{"formula": "Ba3TiMoO8", "sg": "R3m", "case": "neutral Ba vacancy (10-fold site), 26-atom cell, from the pure elements", "xc": "GGA-PBEsol", "formation energy [eV]": 9.17}
{"formula": "ReMoS2Te2", "sg": "Imm2", "case": "neutral Te vacancy defect (next to 1 Mo and 2 Re), supercell size: 24 atoms, reference: pure elements", "xc": "r2SCAN+SOC", "remark": "doubtful: it includes the strain energy of another functional's geometry", "formation energy [eV]": 2.14}
{"formula": "ZrHfGe2O8", "sg": "C2", "case": "neutral F interstitial defect, supercell size: 24 atoms, reference: pure elements", "xc": "LDA", "remark": "doubtful: it includes the strain energy of another functional's geometry", "formation energy [eV]": 0.72}
{"formula": "ZrNa3F8", "sg": "Cmcm", "case": "neutral Zr-on-Na antisite (site 2 of 2), supercell size: 24 atoms, reference: pure elements", "xc": "BLYP", "remark": "doubtful: it includes the strain energy of another functional's geometry", "formation energy [eV]": -7.49}
{"formula": "MoGe2", "sg": "Pnma", "case": "neutral Mo vacancy, 24-atom cell, Mo-rich", "xc": "MACE-MPA-0 (machine-learned potential)", "formation energy [eV]": 1.68}
{"formula": "AlSc3N4", "sg": "C2/m", "case": "neutral N vacancy defect (next to 1 Al and 5 Sc), supercell size: 32 atoms, reference: pure elements", "xc": "r²SCAN", "formation energy [eV]": 4.10}
{"formula": "Sn3TiS7Se", "sg": "Cm", "case": "neutral native S interstitial, supercell size: 24 atoms, reference: pure elements", "xc": "r²SCAN", "formation energy [eV]": 0.77}
{"formula": "MoNiP", "sg": "P-62m", "case": "neutral Mo vacancy, 27-atom cell, from the pure elements", "xc": "GGA-PBE", "remark": "doubtful: it includes the strain energy of another functional's geometry", "formation energy [eV]": 0.30}
{"formula": "Sn2GeSi5", "sg": "R3m", "case": "neutral Si vacancy defect (next to 4 Sn), supercell size: 32 atoms, reference: pure elements", "xc": "GGA-PBE", "remark": "doubtful: it includes the strain energy of another functional's geometry", "formation energy [eV]": 0.65}
{"formula": "6R-CaSi2", "sg": "R-3m", "case": "neutral Si interstitial, 24-atom cell, Si-rich", "xc": "r²SCAN", "formation energy [eV]": 2.55}
{"formula": "Mn2Y2O7", "sg": "Fd-3m", "case": "neutral Mn vacancy defect, supercell size: 44 atoms, reference: pure elements", "xc": "GGA-PBEsol", "formation energy [eV]": 9.79}
{"formula": "BaSrTi2O6", "sg": "Pm", "case": "neutral O vacancy (site 3 of 4), 30-atom cell, from the pure elements", "xc": "GGA-PBE", "remark": "doubtful: it includes the strain energy of another functional's geometry", "formation energy [eV]": 5.09}
{"formula": "Sc3Y2N5", "sg": "C2/m", "case": "neutral N vacancy defect (next to 3 Sc and 3 Y), supercell size: 30 atoms, reference: pure elements", "xc": "GGA-PBEsol", "formation energy [eV]": 3.41}
{"formula": "Ga4Al2N5P", "sg": "P3m1", "case": "neutral Al vacancy (next to 1 N), 36-atom cell, from the pure elements", "xc": "r²SCAN", "formation energy [eV]": 0.64}
{"formula": "Pt3TeSe5", "sg": "P3m1", "case": "neutral Pt vacancy defect (site 2 of 3), supercell size: 36 atoms, reference: pure elements", "xc": "PET-OMAD-S (machine-learned potential)", "remark": "doubtful: it includes the strain energy of another functional's geometry", "formation energy [eV]": 2.72}
{"formula": "MoSSe", "sg": "P-6m2", "case": "neutral S vacancy defect, supercell size: 24 atoms, reference: pure elements", "xc": "vdW-DF-cx", "remark": "doubtful: it includes the strain energy of another functional's geometry", "formation energy [eV]": 3.54}